Calculated properties

Crystal & Space group & Theory & La 5d electron count per atom (filled states) & Mean energy of the filled lanthanum 5d states measured from the valence band edge [eV] & La 4f electron count per atom (filled states) & Mean energy of the filled lanthanum 4f states measured from the valence band edge [eV] & W 5d electron count per atom (filled states) & Mean energy of the filled tungsten 5d states measured from the valence band edge [eV] \\
\hline
monoclinic La3 O7 W1 & P21/m, No. 11 & r2SCAN+U & 1.1 & -4.17 & 0.2 & -3.14 & 3.2 & -5.10 \\